formula	case	theory	remark	result
amorphous In-Ga-Zn oxide (In:Ga:Zn = 3:1:2)	In atom (bonded to 5 O; to 6 O without the defect; 2.52 Å from the defect) at an O vacancy (charge 0; the missing O was bonded to 2 In and 2 Zn; nearest metals Zn at 1.7 Å, In at 2.0 Å, Zn at 2.3 Å, In at 2.5 Å and In at 3.2 Å)	LAK on r2SCAN geometries	such values missed their lab check, which had only other elements; a learned potential made the glass; it may ionize in a larger cell; the sign means little, as η is near 1	quadrupole coupling constant C_Q of ¹¹⁵In 192 MHz
amorphous 1:1:2 indium-gallium-zinc oxide	In atom (bonded to 6 O; 3.70 Å from the defect) at an O vacancy holding one H (charge +1; as H on metal; the missing O was bonded to 1 In, 1 Ga and 2 Zn; nearest metals Zn at 1.6 Å, In at 2.0 Å, Ga at 2.5 Å, Zn at 3.1 Å and Zn at 3.3 Å)	DFT (r2SCAN)	such values missed their lab check, which had only other elements; a learned potential made the glass; includes a lasting rearrangement of the glass	quadrupole coupling constant C_Q of ¹¹⁵In 98 MHz; quadrupole asymmetry parameter η 0.29
amorphous In-Zn oxide (In:Zn = 1:1)	In atom (bonded to 5 O at 2.13 to 2.22 Å), defect-free, quenched sample 4	r2SCAN with semicore states	such values missed their lab check, which had only other elements; a learned potential made the glass	quadrupole coupling constant C_Q of ¹¹⁵In 261 MHz
amorphous In-Ga-Zn oxide (In:Ga:Zn = 4:2:3)	In atom (bonded to 6 O; 3.47 Å from the defect) at an O vacancy (charge +2; the missing O was bonded to 3 In; nearest metals In at 2.3 Å, In at 2.4 Å, In at 2.7 Å, Ga at 3.0 Å and Zn at 3.1 Å)	DFT (r2SCAN)	such values missed their lab check, which had only other elements; a learned potential made the glass; includes a lasting rearrangement of the glass	quadrupole coupling constant C_Q of ¹¹⁵In -284 MHz; quadrupole asymmetry parameter η 0.61